Simulation summary

Within r2SCAN meta-GGA, Ge1 In1 Ti6 in #187 is found to have a phonon contribution to the basal-plane electrical resistivity at 300 K of 144.2 μΩ cm, a phonon contribution to the c-axis resistivity at 300 K of 70.50 μΩ cm, a dimensionless electron–phonon coupling λ_el-ph of 0.469 and an electron MFP at 300 K of 2.396 nm.
Ta5W in P2/m was studied in r2SCAN meta-GGA, where its a equals 2.848 angstrom, its b equals 4.622 angstrom, its c lattice constant equals 8.032 angstrom, its calculated density equals 17.10 g/cm³, its mean nearest-neighbour distance equals 2.811 angstrom and its average bond length from W to its 8 closest atoms equals 2.815 angstrom.
Within DFT (PBEsol), B3N2P in I-4m2 is found to have an electron effective mass m* of 0.41 mₑ.
Within DFT (PBEsol), Ga2AlNP2 in I-4m2 is found to have a directional harmonic mean hole mass ⟨1/m_h*⟩⁻¹ of 0.258 mₑ, an isotropic shear modulus μ (Hill approximation) of 56.27 GPa, a polycrystalline Young's modulus (Hill) of 143.3 GPa, a second-order elastic constant C11 of 195.2 GPa and a second-order elastic constant C12 of 42.66 GPa.